a collision-limit estimate on ωB97M(2)//PBE0-D3(BJ) predicts that the gas-phase reaction Fe(CO)4 → Fe(CO)3 + CO (remark: not checked against measurements; a ground state's spin is unsure) has a log10 of the upper limit to the high-pressure-limit rate constant (s⁻¹) at 200 °C of -3.2, a log10 of the upper limit to the high-pressure-limit rate constant (s⁻¹) at 300 °C of 0.5 and a log10 of the upper limit to the high-pressure-limit rate constant (s⁻¹) at 400 °C of 3.1.